{"formula": "wurtzite aluminum nitride", "sg": "P6_3mc, #186", "case": "boron–yttrium complex (BAl–YAl), q = +1, point group Cs", "xc": "r²SCAN", "bond length B-N (the shortest at the defect) [Å]": 1.459, "net spin moment [μB]": 1}